Compound & Symmetry & System & Functional & Remark & Result \\
\hline
magnesium zinc oxide (Mg2Zn5O7) & R3m & v_Zn⁰ center (site 3 of 5), 42-atom supercell & DFT-PBEsol & doubtful: the moment doesn't fit the electron count, so bands are partly filled on this k-mesh & total spin moment m_s of the cell 1.75 μB; maximum site-projected spin moment 0.304 μB \\
rutile manganous fluoride & - & Fe_Mn center, substituted fraction x = 1/8 & DFT-r2SCAN & - & total spin moment m_s of the cell 1 μB; maximum site-projected spin moment 4.603 μB \\
Cd2Zn2S3Se & P3m1 & neutral Cd vacancy (site 1 of 2), 32-atom cell & DFT-PBEsol & doubtful: the moment doesn't fit the electron count, so bands are partly filled on this k-mesh & total spin moment m_s of the cell 0.804 μB; maximum site-projected spin moment 0.101 μB \\
yttrium scandium indium nitride (Y3Sc2InN6) & Pm & v_Sc⁰ center (site 1 of 2), 24-atom supercell & DFT-PBE & doubtful: the moment doesn't fit the electron count, so bands are partly filled on this k-mesh & total spin moment m_s of the cell 2.142 μB; maximum site-projected spin moment 0.389 μB \\
lanthanum trichloride & P-3 & S_Cl center, substituted fraction x = 1/18 & DFT-PBEsol & - & total spin moment m_s of the cell 1 μB; maximum site-projected spin moment 0.467 μB \\
hafnium(IV) silicate & F-43m & Al_Si center, substituted fraction x = 1/4 & BLYP & - & total spin moment m_s of the cell 1 μB; maximum site-projected spin moment 0.122 μB \\
Ga2CS & P3m1 & v_Ga⁰ center (4-fold site), biaxial ε_∥ = +2%, (0001) plane in the ordered lattice's basis, cell size 36 atoms & PBE+D3 & doubtful: the moment doesn't fit the electron count, so bands are partly filled on this k-mesh & total spin moment m_s of the cell 2 μB; maximum site-projected spin moment 0.855 μB \\
GaAlN2 & R3m & neutral N vacancy (next to 3 Al and 1 Ga), 28-atom cell & LAK & - & total spin moment m_s of the cell 1 μB; maximum site-projected spin moment 0.221 μB \\
Ba2ZnGe2O7 & P-421m & Ga_Ge center, substituted fraction x = 1/4 & DFT-PBEsol & - & total spin moment m_s of the cell 0.999 μB; maximum site-projected spin moment 0.156 μB \\
ZrSiC2 & P63mc & Sc_Zr center, +1% biaxial strain in the (0001) plane (indexed on the ordered cell), 12.5% Sc doping & B3LYP & doubtful & total spin moment m_s of the cell 1 μB \\
LiAlO2 & P41212 & Co substituting for Al, 1 in 8 & DFT-PBEsol & - & total spin moment m_s of the cell 4 μB; maximum site-projected spin moment 2.645 μB \\
Pb3S2Se & P-1 & Se_Pb⁰ center (next to 5 S and 1 Se), 36-atom supercell & DFT (LDA) & doubtful & total spin moment m_s of the cell 0.000 μB; maximum site-projected spin moment 0.000 μB \\
gallium indium phosphide (Ga2InP3) & P3m1 & Ge_Ga center (site 1 of 2), substituted fraction x = 1/8 & DFT-r2SCAN & doubtful: the moment doesn't fit the electron count, so bands are partly filled on this k-mesh & total spin moment m_s of the cell 0.665 μB; maximum site-projected spin moment 0.118 μB \\
intermetallic Co4Al3Fe & Im-3m & v_Co⁰ center, 32-atom supercell & DFT-PBE & - & total spin moment m_s of the cell 17.09 μB; maximum site-projected spin moment 2.650 μB \\
SnSiC2 & P3m1 & v_C⁰ center (site 1 of 6), 36-atom supercell & DFT-PBE & doubtful: the moment doesn't fit the electron count, so bands are partly filled on this k-mesh & total spin moment m_s of the cell 1.689 μB; maximum site-projected spin moment 0.478 μB \\
La3CuGeSe7 & P63 & Sb_Se center (site 1 of 3), substituted fraction x = 1/14 & PW91 & - & total spin moment m_s of the cell 0.998 μB; maximum site-projected spin moment 0.438 μB \\
sodium tin antimonide (NaSnSb) & P63mc & Se_Sb center, substituted fraction x = 1/8 & DFT-PBEsol & doubtful & total spin moment m_s of the cell 0.102 μB; maximum site-projected spin moment 0.009 μB \\
gallium iron selenide (Ga7FeSe8) & Cm & large pair separation & PBE+D3(BJ) & doubtful: the moment doesn't fit the electron count, so bands are partly filled on this k-mesh & total spin moment m_s of the cell 7.556 μB; maximum site-projected spin moment 3.065 μB \\
silver copper aluminum oxide (AgCuAl2O4) & P-6m2 & Cu_Al⁰ center, 32-atom supercell & DFT-PBE & doubtful: the moment doesn't fit the electron count, so bands are partly filled on this k-mesh & total spin moment m_s of the cell 1.627 μB; maximum site-projected spin moment 0.771 μB \\
BN & P-6m2 & neutral Li interstitial, 48-atom cell & DFT-PBEsol & doubtful & total spin moment m_s of the cell 0.966 μB; maximum site-projected spin moment 0.406 μB \\
K2GeAs2 & Ibam & v_Ge⁰ center, 30-atom supercell & DFT-r2SCAN & - & total spin moment m_s of the cell 4 μB; maximum site-projected spin moment 0.339 μB \\
Ge3Si3N8 & C2 & C substituting for N (site 2 of 4), 1 in 16 & DFT-PBEsol & - & total spin moment m_s of the cell 0.999 μB; maximum site-projected spin moment 0.342 μB \\
calcium tungsten molybdenum oxide (Ca2WMoO8) & C2 & Y_Ca center (site 1 of 2), substituted fraction x = 1/4 & DFT-PBE & - & total spin moment m_s of the cell 1 μB; maximum site-projected spin moment 0.191 μB \\
tetradymite-type Sb2SeTe2 & - & Ti_Sb center, x_Ti = 12.5% & DFT-PBE & doubtful: the moment doesn't fit the electron count, so bands are partly filled on this k-mesh & total spin moment m_s of the cell 0.880 μB; maximum site-projected spin moment 0.691 μB \\
SiGe7 & Pmm2 & v_Ge⁰ center (site 2 of 5), 32-atom supercell & rSCAN & doubtful: the moment doesn't fit the electron count, so bands are partly filled on this k-mesh & total spin moment m_s of the cell 0.667 μB; maximum site-projected spin moment 0.055 μB \\
AlN & F-43m & O substituting for N, 1 in 27 & DFT-PBEsol & doubtful & total spin moment m_s of the cell 0.329 μB; maximum site-projected spin moment 0.002 μB \\
vanadium oxymonochloride & Pmmn & Se_Cl center, 25% Se-doped, under +1.5% (001) epitaxial strain & PBE0 & - & total spin moment m_s of the cell 7 μB; maximum site-projected spin moment 1.928 μB \\
trilithium vanadate & Pmn21 & Va_V⁰ center, 32-atom supercell & DFT-r2SCAN & - & total spin moment m_s of the cell 1 μB; maximum site-projected spin moment 0.463 μB \\
M'-yttrium orthotantalate & - & H_i⁰ center, 24-atom supercell & DFT-PBEsol & doubtful & total spin moment m_s of the cell 0.993 μB; maximum site-projected spin moment 0.391 μB \\
zinc monoselenide & I-4m2 & H_i⁰ center, (001)-oriented, in-plane biaxial strain of +1.2%, supercell size 32 atoms & WC & - & total spin moment m_s of the cell 0.926 μB; maximum site-projected spin moment 0.316 μB \\
sodium lithium niobium oxide (NaLiNb2O6) & R3 & Ti_Nb center (site 2 of 2), substituted fraction x = 1/8 & DFT-PBE & doubtful & total spin moment m_s of the cell 0.361 μB; maximum site-projected spin moment 0.035 μB \\
potassium lithium tantalum oxide (KLiTa2O6) & R3 & Li_Ta⁰ center (site 2 of 2), 30-atom supercell & DFT-PBEsol & doubtful & total spin moment m_s of the cell 4 μB; maximum site-projected spin moment 0.825 μB \\